Computed values

Calculations on Zr4Ti4Cu3Ag in I4mm with DFT (PBEsol) (remark: doubtful: the cell and its end members may not have kept one structure) yield an E_mix (ref. ZrTiAg and ZrTiCu, both P4/nmm) of 10.48 meV per atom.